First-principles data

KNaS [Pnma], Na_i center; r2SCAN with HSE06 band edges; (+1/0) defect level above the top of the valence band: 3.54 eV; (+1/0) defect level below the bottom of the conduction band: 0.07 eV
rubidium tungstate [C2/m], V_O center, lattice site 4i, frac. coords [0.17, 0, 0.63]; r2SCAN with HSE06 band edges; (+2/0) defect level above the top of the valence band: 3.04 eV; (+2/0) defect level below the bottom of the conduction band: 3.13 eV
hafnium disulfide [R-3m], N_S center; HSE06 (remark: further charges may be stable); (+1/−1) defect level above the top of the valence band: 0.04 eV; (+1/−1) defect level below the bottom of the conduction band: 1.74 eV
ZnSc2O4 spinel, Zr_Sc center; HSE06 (remark: further charges may be stable); (+1/0) defect level above the top of the valence band: 4.85 eV; (+1/0) defect level below the bottom of the conduction band: 0.03 eV
NaInSnS4 [I-4], Sn_In center; HSE06; (+1/−1) defect level above the top of the valence band: 2.39 eV; (+1/−1) defect level below the bottom of the conduction band: 0.79 eV
BaSbO2Cl [Cmcm], N_O center; r2SCAN with HSE06 band edges (remark: further charges may be stable); (0/−1) defect level above the top of the valence band: 1.57 eV; (0/−1) defect level below the bottom of the conduction band: 2.41 eV
AgMgGaF6 [P-31c], Si on Ga's site; r2SCAN with HSE06 band edges; (+1/0) defect level above the top of the valence band: 4.32 eV; (+1/0) defect level below the bottom of the conduction band: 0.24 eV
ordered Mg0.5Zn0.5Se [R3m], N_Se center, Wyckoff position 3a (0, 0, 0.62); r2SCAN+rVV10 with HSE06 band edges (remark: further charges may be stable); (0/−1) defect level above the top of the valence band: 0.55 eV; (0/−1) defect level below the bottom of the conduction band: 2.22 eV
BaAs2 [Pc], Te_As center, Wyckoff position 2a (0.9, 0.35, 0.71); HSE06; (+1/0) defect level above the top of the valence band: 0.65 eV; (+1/0) defect level below the bottom of the conduction band: 0.17 eV; (0/−1) defect level above the top of the valence band: 0.65 eV; (0/−1) defect level below the bottom of the conduction band: 0.17 eV
barium aluminum niobate [Fm-3m], O_i center; r2SCAN with HSE06 band edges; (−1/−2) defect level above the top of the valence band: 3.55 eV; (−1/−2) defect level below the bottom of the conduction band: 0.94 eV
La4N2Se3 [C2/c], Dy_La center, crystallographic site 8f, atomic coordinates (0.16, 0.42, 0.57); r2SCAN+rVV10 with HSE06 band edges (remark: further charges may be stable; 4f levels left out); (+4/0) defect level above the top of the valence band: 0.46 eV; (+4/0) defect level below the bottom of the conduction band: 1.93 eV
P2N6H10S [P21/c], S_N center, Wyckoff position 4e at (0.17, 0.62, 0.68); r2SCAN+rVV10 with HSE06 band edges; (0/−1) defect level above the top of the valence band: 3.01 eV; (0/−1) defect level below the bottom of the conduction band: 2.64 eV